We ran r²SCAN with HSE06 band edges on interstitial Ag in ZnInGaO4 in R3m (remark: a lower state may be missing; less sure for a partly filled d or f shell; the host's gap may be too narrow) and found that its transition level above valence band (+2/+1) is 0.90 eV and its transition level below conduction band (+2/+1) is 2.13 eV.
We ran r²SCAN with HSE06 band edges on Re on the Ga site in α-GaN (remark: spin-orbit coupling matters here, and is left out; less sure for a partly filled d or f shell; a charge may not be stable; an unsure finite-size correction; the host's gap may be too narrow) and found that its transition level above valence band (+4/+3) is 0.22 eV and its transition level below conduction band (+4/+3) is 2.99 eV.
When a Ru interstitial defect in anatase TiO2 in I41/amd is calculated with HSE06 (remark: a lower state may be missing; less sure for a partly filled d or f shell; the host's gap is unsure; the guest may have taken a host atom's site; this method missed its lab check), the transition level above valence band (+5/+4) is 1.67 eV, the transition level below conduction band (+5/+4) is 2.01 eV, the transition level above valence band (+4/+3) is 2.14 eV and the transition level below conduction band (+4/+3) is 1.54 eV.
We ran DD-RSH-CAM + a hydrogenic model with r²SCAN's band mass on interstitial Ti in wurtzite InN in P63mc (remark: an unsure finite-size correction; a lower state may be missing; less sure for a partly filled d or f shell; this method missed its lab check) and found that its transition level above valence band (+1/0) is 0.68 eV and its transition level below conduction band (+1/0) is 0.00 eV.